* orthorhombic Ge3Si3N8 (space group Imm2), neutral missing nitrogen atom (site 2 of 4), supercell size: 28 atoms: LDA calculated widest gap near the Fermi level 1.397 eV, calculated gap between filled and empty levels 0.000 eV